| Formula | Symmetry | Functional | Enthalpy of formation [eV atom⁻¹] | measured |
|---|---|---|---|---|
| Sr(OH)2·H2O | Pmc2_1 | r²SCAN+rVV10 | -1.61 | formation enthalpy = -302.3 kcal/mol for Sr(OH)2(H2O), or -1.639 eV/atom (298 K) |
| C7H4NCl | P1 | r²SCAN+D4 | 0.20 | - |
| HgZn4Te5 | I-4 | HSEsol | -0.52 | - |
| CsCl | Amm2 | r²SCAN+rVV10 | -2.31 | CsCl (Pm-3m): formation enthalpy = -442.8 kJ/mol, or -2.295 eV/atom (298 K) |